r2SCAN meta-GGA run on Y2AlVO6 [P21/c] finished: ρ = 5.44 g/cm³, signed distance to the hull of all other phases (positive above) = 10 meV per atom, atomisation energy per atom = 6.80 eV per atom
r2SCAN meta-GGA run on Ba4Sn11NbO16 (100) surface [Pm] finished: surface formation energy = 0.40 J m⁻²
HSE06 hybrid DFT run on Sm2O2Te [I4/mmm] (remark: 4f levels left out) finished: calculated lowest direct bandgap = 2.96 eV, calculated electronic band gap E_g with SOC included = 2.01 eV
r2SCAN+rVV10 run on strontium bromide iodide (011) surface [Pnma] finished: surface formation energy = 0.36 J m⁻²